DFT results

| Crystal | Space group | Functional | Remark | Result |
|---|---|---|---|---|
| InPt2Si2 | C2/m | LDA | - | density of states within about 0.2 eV of the Fermi level 0.247 states/eV per atom |
| trigonal SnGe5 | P3m1, #156 | OFR2 | - | density of states within about 0.2 eV of the Fermi level 0.040 states/eV per atom |
| LaMn2Ga2 | I4/mmm | PBEsol | not the ground state | density of states within about 0.2 eV of the Fermi level 1.033 states/eV per atom; spin polarisation near the Fermi level -40.37 %; shear modulus (Hill average) 31.55 GPa; Young's modulus (Hill average) 84.19 GPa; elastic constant C11 105.2 GPa; elastic constant C12 79.39 GPa |
| orthorhombic TiTe3 (titanium tritelluride) | Cmcm, #63 | rVV10 | - | density of states within about 0.2 eV of the Fermi level 0.381 states/eV per atom |